* InGeTe₃ [R-3]: HSE06 calculated least direct gap 1.24 eV
* CdIn₂SnAs₄(211) surface [I-42m]: r2SCAN+rVV10 surface energy 0.76 J/m2
* TlUO₂(HSeO₃)(SeO₃) [P2₁/c]: r²SCAN net moment 0.00 μB/atom
* ZnBeO₂ [Pna2₁]: r2SCANh (remark: without LO-TO splitting) top optical phonon 827 cm-1